Computed values

r2SCAN+rVV10 gives Ba2CuO2Br in R3m, no. 160 a density of 4.94 g/cm³, an energy above competing phases of 233 meV/atom and a cohesive energy of 4.67 eV/atom.
r2SCAN+rVV10 predicts that Mg2CdAs2 in Pm, no. 6 has a density of 4.77 g/cm³, an energy above competing phases of 39 meV/atom and a cohesive energy of 2.75 eV/atom.